crystal, case, theory, result
Mg substituting for Al at the 180° domain wall on (21-30) in wurtzite AlN, "an IDB* with a kink every 2½ cells, whose step moves those kinks, charge -1, one defect per 82 Å² of wall", r²SCAN+rVV10, shortest bond of Mg (at its best place at the wall) 1.99 Å; Bader charge of Mg (at its best place at the wall) 1.69 e; shortest bond of Mg (in its preferred domain) 2.02 Å; Bader charge of Mg (in its preferred domain) 1.69 e
Mg_Al complexed with Hf_Al at the (10-10) wall between 180° domains in wurtzite-structured AlN, "the zigzag inversion boundary IDB*, charge 0, defect at (0.333, 0.667, 0) and (-0.667, -0.333, 0) of the non-polar parent's cell, one defect per 93 Å² of wall", r²SCAN+rVV10, shortest bond of Mg (at its best place at the wall) 1.97 Å; Bader charge of Mg (at its best place at the wall) 1.69 e; shortest bond of Hf (at its best place at the wall) 1.96 Å; Bader charge of Hf (at its best place at the wall) 2.32 e; shortest bond of Mg (in its preferred domain) 1.99 Å; Bader charge of Mg (in its preferred domain) 1.69 e
Mg-on-Ti substitution at the (101) wall between head-to-tail 90° domains in tetragonal PbTiO3, "charge -2, defect at (0.5, 0.5, 0.5) of the non-polar parent's cell, one defect per 89 Å² of wall", r²SCAN+rVV10, shortest bond of Mg (at its best place at the wall) 2.02 Å; Bader charge of Mg (at its best place at the wall) 1.76 e; shortest bond of Mg (in its preferred domain) 2.00 Å; Bader charge of Mg (in its preferred domain) 1.76 e